Computed values

dried amorphous SiO2, with strained, exposed Si and 1.4 free OH per nm², surface O atom (bonded to Si, and to C of the adsorbate; 1.8 Å below the adsorbate-free surface's top heavy atom) beside reacted CO (inserted into a surface Si-O bond), coverage 0.69 per nm² by r2SCAN+rVV10 (remark: one small patch, and a learned potential made the glass; the surface is metastable, as it has a lower form; other products may be lower) → interatomic distance between bonded O and Si atoms 1.64 angstrom, bond length between surface O and adsorbate C 1.40 angstrom